{"compound": "Co2SbAsS2", "space_group": "P21", "method": "HSE", "As–neighbour distance averaged over the 4 closest atoms [Å]": 2.387, "Sb–neighbour distance averaged over the 4 closest atoms [Å]": 2.458}
{"compound": "Al₆N₂P₂SbAs", "space_group": "P1", "method": "r²SCAN", "As–neighbour distance averaged over the 4 closest atoms [Å]": 2.446}
{"compound": "Ga₄In₂N₄SbAs", "space_group": "C2", "method": "r²SCAN", "As–neighbour distance averaged over the 4 closest atoms [Å]": 2.822, "Sb–neighbour distance averaged over the 4 closest atoms [Å]": 2.927}
{"compound": "AlIn₄As₂NSb₂", "space_group": "Cm", "method": "r²SCAN", "As–neighbour distance averaged over the 4 closest atoms [Å]": 2.618, "N–neighbour distance averaged over the 4 closest atoms [Å]": 2.212}
{"compound": "Ga3AlSbAs3", "space_group": "Amm2", "method": "r²SCAN", "As–neighbour distance averaged over the 4 closest atoms [Å]": 2.485}
{"compound": "CaAs2N4", "space_group": "Cc", "method": "r²SCAN", "As–neighbour distance averaged over the 4 closest atoms [Å]": 1.797}
{"compound": "AlIn₃AsP₃", "space_group": "Pmm2", "method": "HSE", "As–neighbour distance averaged over the 4 closest atoms [Å]": 2.551}
{"compound": "Cd₂Si₂AsN₃", "space_group": "C2", "method": "GGA-PBEsol", "As–neighbour distance averaged over the 4 closest atoms [Å]": 2.442, "N–neighbour distance averaged over the 4 closest atoms [Å]": 2.073}
{"compound": "AlGaIn₂As₃P", "space_group": "Cm", "method": "HSE", "As–neighbour distance averaged over the 4 closest atoms [Å]": 2.537, "P–neighbour distance averaged over the 4 closest atoms [Å]": 2.509}
{"compound": "AlGa₃Sb₂As₂", "space_group": "Pm", "method": "r²SCAN", "As–neighbour distance averaged over the 4 closest atoms [Å]": 2.481, "Sb–neighbour distance averaged over the 4 closest atoms [Å]": 2.639}